First-principles data

| Crystal | Space group | Functional | Result |
|---|---|---|---|
| RbKF$_{2}$ | No. 166 | r2SCAN | volume 20.5 Å³/atom |
| Ba$_{4}$IrAg$_{2}$ | No. 12 | r2SCAN | elastic constant (C44) 13.7 GPa; elastic constant (C55) 11.9 GPa; elastic constant (C66) 12.9 GPa; elastic constant (C15) -1.4 GPa; elastic constant (C25) 0.2 GPa; elastic constant (C35) -1.9 GPa |
| Ba$_{2}$Pt$_{3}$NbO$_{12}$ | No. 5 | r2SCAN | quadrupole coupling size (Nb) 30.0 MHz; highest NQR line (Nb) 4.78 MHz |
| Tl2CdCoF6 | P2/m | r2SCAN+U | mean electron mass 0.59 m_e |